DFT results

Formula & Symmetry & Method & Result \\
\hline
Y7LaO12 & #15 & HSE & calculated smallest direct band-gap energy E_g,dir 5.61 eV \\
KAg7P8O28 & #5 & r²SCAN & largest atomic magnetic moment 0.45 μB; magnetisation μ_0M 0.00 T \\